Computed values

2H-silicon carbide (space group P6$_3$mc), initially wurtzite; GFN1-xTB (tight binding); energy relative to the R3m structure 23.86 meV/atom